Calculated properties

[B2GP-PLYP-D3(BJ)//ωB97X-D3(BJ)] gas-phase dissociative ionization e⁻ + AuCl(PMe3) → AuCl + PMe3⁺ + 2 e⁻ (remark: not checked against measurements): thermodynamic threshold (T = 0 K) = 10.98 eV
[ωB97M-V//ωB97X-D3(BJ)] the gas-phase dissociative electron attachment e⁻ + GeCl3(StBu) → GeCl2(StBu) + Cl⁻ (remark: not checked against measurements): thermodynamic threshold (T = 0 K) = 0.20 eV
[PBE0-D3(BJ)//ωB97X-D3(BJ)] the gas-phase dissociative electron attachment e⁻ + GaCl2(SMe) → GaCl(SMe) + Cl⁻ (remark: not checked against measurements): thermodynamic threshold (T = 0 K) = 0.64 eV
[B2GP-PLYP-D3(BJ)//ωB97X-D3(BJ)] gas-phase ion-pair formation e⁻ + SiMe3(NH2) → SiMe2(NH2)⁺ + CH3⁻ + e⁻ (remark: not checked against measurements): thermodynamic threshold (T = 0 K) = 9.48 eV
[ωB97M-V//ωB97X-D3(BJ)] the gas-phase dissociative electron attachment e⁻ + SiH2(SMe2) → SiH2⁻ + Me2S (remark: not checked against measurements): thermodynamic threshold (T = 0 K) = 0.11 eV
[CCSD(T)//ωB97X-D3(BJ)] gas-phase dissociative ionization e⁻ + SiEtCl2 → SiCl2 + C2H5⁺ + 2 e⁻ (remark: not checked against measurements): thermodynamic threshold (T = 0 K) = 9.96 eV
[B2GP-PLYP-D3(BJ)//ωB97X-D3(BJ)] gas-phase ion-pair formation e⁻ + SnMe3I → SnMe3⁺ + I⁻ + e⁻ (remark: not checked against measurements): thermodynamic threshold (T = 0 K) = 6.49 eV
[B2GP-PLYP-D3(BJ)//ωB97X-D3(BJ)] the gas-phase dissociative ionization e⁻ + TaCl2(OEt) → TaCl(OEt) + Cl⁺ + 2 e⁻ (remark: not checked against measurements; a ground state's spin is unsure): thermodynamic threshold (T = 0 K) = 17.65 eV
[CCSD(T)//ωB97X-D3(BJ)] the gas-phase ion-pair formation e⁻ + PdMe → Pd⁺ + CH3⁻ + e⁻ (remark: not checked against measurements): thermodynamic threshold (T = 0 K) = 10.08 eV
[CCSD(T)//ωB97X-D3(BJ)] gas-phase DEA channel SiH₂(CF₃) + e⁻ → SiH₂ + CF₃⁻ (remark: not checked against measurements): thermodynamic threshold (T = 0 K) = 0.84 eV
[r2SCAN-D4//ωB97X-D3(BJ)] gas-phase dissociative ionization e⁻ + SiEt2Cl2 → SiEt2Cl⁺ + Cl + 2 e⁻ (remark: not checked against measurements): thermodynamic threshold (T = 0 K) = 11.45 eV
[ωB97M-V//ωB97X-D3(BJ)] electron-induced loss of a singly charged hydrogen cation from gas-phase TaHF₄ leaving neutral TaF₄ and 2 free electrons (remark: not checked against measurements): thermodynamic threshold (T = 0 K) = 16.35 eV